Formula; Space group; experiment; Functional; Computed energy band gap [eV]
S4Tl6Zn; #186; -; r²SCAN+rVV10; 0.8
InS; #12; InS (orthorhombic, Pnnm): band gap 2.07 eV (4.2 K); HSE; 1.5